DFT results

| Formula | Space group | System | Method | Result |
|---|---|---|---|---|
| CaSn2Br6 | C2/m | Ga substituting for Sn, 1 in 6 | rVV10 | substitution energy E_sub 0.83 eV |
| CoPt2Ni | I4/mmm | (100) surface, 3.8 Å film | r2SCAN | surface formation energy 2.20 J m⁻² |